{"formula": "Co3Pt2Ni3", "sg": "P-4m2, tetragonal", "case": "-1% equibiaxial strain in (001)", "xc": "EAM (force field)", "strain energy [meV atom⁻¹]": 1.226, "half-trace of the in-plane stress tensor (compression negative) [GPa]": -1.733}
{"formula": "In2GaBi3", "sg": "C222, orthorhombic", "case": "+0.8% equibiaxial strain in (100)", "xc": "GGA-PBEsol", "remark": "doubtful", "strain energy [meV atom⁻¹]": 0.836}
{"formula": "ordered Hf0.5Zr0.5O2", "sg": "P2_1, monoclinic", "case": "-0.8% equibiaxial strain in (100)", "xc": "GGA-PBE", "strain energy [meV atom⁻¹]": 2.048, "half-trace of the in-plane stress tensor (compression negative) [GPa]": -3.205}
{"formula": "PbSnSeTe", "sg": "P4/mmm", "case": "+2% uniaxial strain along [110], other dimensions held", "xc": "GGA-PBEsol", "strain energy [meV atom⁻¹]": 4.442, "σ_uniaxial (tensile > 0) [GPa]": 2.351}